DFT results

According to ωB97M-V//ωB97X-D3(BJ), gaseous NiH(dmap) (name: (1-dimethylamino-2-propoxo)hydridonickel) has a Ni 3d weight in the excess-electron MO of the relaxed anion of 91 %, an O 2p weight in the excess-electron MO of the relaxed anion of 6 % and an excess-electron orbital RMS radius (optimised anion) of 1.0 angstrom.